compound & symmetry & functional & result \\
\hline
As1 Cu1 Sc2 & P2$_1$/m & DFT (r2SCAN) & Cu–As nearest-neighbor distance 2.48 Å; Sc–Cu nearest-neighbor distance 2.76 Å \\
Au4 Mg1 Pd7 & P-1 & DFT (r2SCAN) & Mg–Pd nearest-neighbor distance 2.78 Å; nearest-neighbour Pd–Pd distance 2.78 Å; Pd–Au nearest-neighbor distance 2.79 Å \\
Ag2HgSnBr6 & R3 & r2SCAN+rVV10 & Hg–Br nearest-neighbor distance 2.76 Å; Ag–Br nearest-neighbor distance 2.80 Å; Sn–Br nearest-neighbor distance 2.90 Å \\
Fe1 In1 Sc4 & C2/c & DFT (r2SCAN) & Sc–Fe nearest-neighbor distance 2.63 Å; Sc–In nearest-neighbor distance 3.01 Å \\
Au1 Mn5 Pd6 & Immm & DFT (r2SCAN) & Mn–Pd nearest-neighbor distance 2.66 Å; Pd–Au nearest-neighbor distance 2.80 Å \\
Ge2 Mn6 Sc1 Sn4 & P6/mmm & DFT (r2SCAN) & Mn–Ge nearest-neighbor distance 2.54 Å; Mn–Sn nearest-neighbor distance 2.83 Å; Sc–Sn nearest-neighbor distance 2.88 Å \\
Cr1 Eu1 O6 Te1 & P-31c & DFT (r2SCAN) & Te–O nearest-neighbor distance 1.93 Å; Cr–O nearest-neighbor distance 1.97 Å; Eu–O nearest-neighbor distance 2.39 Å \\
Cu5Ge & Cmmm & DFT (r2SCAN) & nearest-neighbour Cu–Cu distance 2.51 Å; Cu–Ge nearest-neighbor distance 2.56 Å \\
Mg2Co2Ge & P4/mbm & DFT (r2SCAN) & nearest-neighbour Co–Co distance 2.23 Å; Co–Ge nearest-neighbor distance 2.32 Å; Mg–Co nearest-neighbor distance 2.70 Å \\
ordered Sr$_{0.5}$Ca$_{0.5}$Au$_2$ & Immm & DFT (r2SCAN) & nearest-neighbour Au–Au distance 2.73 Å; Ca–Au nearest-neighbor distance 3.16 Å; Sr–Au nearest-neighbor distance 3.30 Å \\
C$_{15}$H$_{13}$FO$_3$S & P-1 & r2SCAN+rVV10 & C–H nearest-neighbor distance 1.08 Å; C–O nearest-neighbor distance 1.22 Å; C–F nearest-neighbor distance 1.34 Å; nearest-neighbour C–C distance 1.38 Å; O–S nearest-neighbor distance 1.45 Å \\
Cu1 Nb1 Pd6 & P4/mmm & DFT (r2SCAN) & Nb–Pd nearest-neighbor distance 2.74 Å; nearest-neighbour Pd–Pd distance 2.74 Å; Pd–Cu nearest-neighbor distance 2.75 Å \\
Cr2 F8 Mn1 & I-42m & r2SCAN+U & Cr–F nearest-neighbor distance 1.87 Å; Mn–F nearest-neighbor distance 2.07 Å \\
Ag2 Cl8 Hf1 K1 & P-1 & r2SCAN+rVV10 & Ag–Cl nearest-neighbor distance 2.42 Å; Hf–Cl nearest-neighbor distance 2.42 Å; K–Cl nearest-neighbor distance 3.04 Å \\
Tl3Bi2NpS6 & C2/m & r2SCAN+rVV10 & Bi–S nearest-neighbor distance 2.82 Å; Np–S nearest-neighbor distance 2.82 Å; Tl–S nearest-neighbor distance 3.19 Å \\
RbK2P & Fm-3m & r2SCAN+rVV10 & K–P nearest-neighbor distance 3.43 Å; Rb–K nearest-neighbor distance 3.43 Å \\
C$_{28}$H$_{28}$Br$_2$Cd$_2$N$_4$O$_{10}$ & P-1 & r2SCAN+rVV10 & N–Cd nearest-neighbor distance 2.27 Å \\
In2 Pd9 Pt1 & P4/mmm & DFT (r2SCAN) & nearest-neighbour Pd–Pd distance 2.78 Å; Pd–Pt nearest-neighbor distance 2.78 Å; Pd–In nearest-neighbor distance 2.80 Å \\
Mg8Co & I4/mmm & DFT (r2SCAN) & Mg–Co nearest-neighbor distance 2.78 Å; nearest-neighbour Mg–Mg distance 2.99 Å \\
Ga5 Ir1 Ni4 & P4/mmm & DFT (r2SCAN) & Ni–Ga nearest-neighbor distance 2.50 Å; Ir–Ga nearest-neighbor distance 2.61 Å \\
Cr1 O7 Ru1 Y2 & Imma & r2SCAN+U & Ru–O nearest-neighbor distance 1.94 Å; Cr–O nearest-neighbor distance 1.98 Å; Y–O nearest-neighbor distance 2.17 Å \\
C$_{14}$H$_{12}$CuN$_2$O$_{10}$ & P-1 & r2SCAN+rVV10 & H–O nearest-neighbor distance 0.98 Å; H–C nearest-neighbor distance 1.08 Å; C–O nearest-neighbor distance 1.22 Å; N–C nearest-neighbor distance 1.33 Å; nearest-neighbour C–C distance 1.38 Å; Cu–O nearest-neighbor distance 1.95 Å \\
Ce1 Cu1 Ge2 & Cmcm & DFT (r2SCAN) & Cu–Ge nearest-neighbor distance 2.36 Å; Ce–Ge nearest-neighbor distance 3.21 Å \\
C$_{10}$H$_{14}$MnO$_9$ & P-1 & r2SCAN+rVV10 & H–O nearest-neighbor distance 0.97 Å; H–C nearest-neighbor distance 1.08 Å; C–O nearest-neighbor distance 1.25 Å; Mn–O nearest-neighbor distance 2.12 Å \\